Calculated properties

crystal & case & method & remark & result \\
\hline
amorphous SiO$_2$ with 4.1 OH/nm² & reaction Ru(chd)(CO)3 → Ru(chd)(CO)2* + CO (Ru(chd)(CO)3 = tricarbonyl(1,3-cyclohexadiene)ruthenium) at a full inhibitor layer of butylphosphonic acid (bound by BuPO3H2 + OH* → PC4H10O3* + H2O; 3.4 per nm²), less one molecule per cell,, 1.45 nm² cell, gas at 10 Pa & transition-state theory on rev-vdW-DF2//r²SCAN+rVV10 & not checked against measurements; from a constrained structure, not a true saddle; one patch of a glass that a learned potential made; the slab has a lower form; with estimated vibrations & log10 of the net rate per site in s⁻¹ at 150 °C, ignoring competing reactions -19.7; log10 of the net rate per site in s⁻¹ at 250 °C, ignoring competing reactions -16.0; log10 of the net rate per site in s⁻¹ at 350 °C, ignoring competing reactions -13.4 \\
bare Ru(0001) surface & reaction HfCp2Cl2 → C10H9Cl2Hf* + H* (by C-H scission; HfCp2Cl2 = dichlorobis(cyclopentadienyl)hafnium) at a full inhibitor layer of butanethiol (bound by BuSH → C4H9S* + ½ H2; 5.7 per nm²), less one molecule per cell,, 1.57 nm² cell, gas at 10 Pa & transition-state theory on r²SCAN+rVV10 & not checked against measurements; an unconfirmed saddle; assumes that the H is carried off; with estimated vibrations & log10 of the net rate per site in s⁻¹ at 150 °C, ignoring competing reactions -10.4; log10 of the net rate per site in s⁻¹ at 250 °C, ignoring competing reactions -8.7; log10 of the net rate per site in s⁻¹ at 350 °C, ignoring competing reactions -7.6 \\
a-Si$_3$N$_4$ with 4.3 NH$_2$/nm² and 4.3 NH/nm² & reaction Mo(CO)6 → Mo(CO)5* + CO at a full inhibitor layer of butyltrihydroxysilane (bound by Si(nBu)(OH)3 + NH2* → SiC4H11O3* + NH3; 3.4 per nm²), 1.16 nm² cell, gas at 10 Pa & transition-state theory on HSE06-D3(BJ)//r²SCAN+rVV10 & not checked against measurements; from a constrained structure, not a true saddle; its edge-sharing tetrahedra may be unusually reactive; one patch of a glass that a learned potential made; the final products' energy is unknown; the slab has a lower form; with estimated vibrations & log10 of the net rate per site in s⁻¹ at 150 °C, ignoring competing reactions -48.1; log10 of the net rate per site in s⁻¹ at 250 °C, ignoring competing reactions -39.0; log10 of the net rate per site in s⁻¹ at 350 °C, ignoring competing reactions -32.7 \\
amorphous HfO$_2$ with 6.7 OH/nm² & reaction O-H* + Ru(PhEt)(Et-chd) → O-Ru(PhEt)(Et-chd·H)* (Ru(PhEt)(Et-chd) = (1-ethyl-1,4-cyclohexadiene)(ethylbenzene)ruthenium), 1.19 nm² cell, gas at 10 Pa & transition-state theory on rev-vdW-DF2//r²SCAN+rVV10 & this method missed its lab check on sticking probabilities; a lower path may exist; a structure isn't fully relaxed; crowded by its periodic images; one patch of a glass that a learned potential made; the product can fall back, so it assumes a further step that takes 1 s & log10 of the net rate per site in s⁻¹ at 150 °C, ignoring competing reactions -10.0; log10 of the net rate per site in s⁻¹ at 250 °C, ignoring competing reactions -11.2; log10 of the net rate per site in s⁻¹ at 350 °C, ignoring competing reactions -12.1; log10 of the net rate per site in s⁻¹ at 450 °C, ignoring competing reactions -12.7 \\